Q: What does PBEsol+D3(BJ) give for ZnSiN₂ [R3̄m, #166] (+2.4% axial strain along [0001] at fixed cross-section)?
A: The harmonic average of the effective mass of holes over crystal directions is 0.646 m_e.

Task: estimate the optPBE-vdW result for MgCdZn₂TeS₃ [Cm, #8].
Answer: harmonic average of the effective mass of holes over crystal directions 0.310 m_e and enthalpy of mixing ΔH_mix from the Cm end members MgCdZn₂S₄ and MgCdZn₂Te₄ 37.70 meV/atom

Task: estimate the DFT (PBEsol) result for Ca₅As₇P [Cm, #8].
Answer: harmonic average of the effective mass of holes over crystal directions 0.283 m_e, GH 32.55 GPa, Young's modulus (Voigt–Reuss–Hill average) 79.94 GPa, highest Γ-point phonon frequency of the simulation cell 377.7 1/cm, enthalpy of mixing ΔH_mix from the C2/m end members Ca₅P₈ and Ca₅As₈ -10.32 meV/atom and Hill-averaged Poisson ratio 0.228

Task: estimate the DFT (r2SCAN) result for SrBaNBr [R-3m].
Answer: harmonic average of the effective mass of holes over crystal directions 3.251 m_e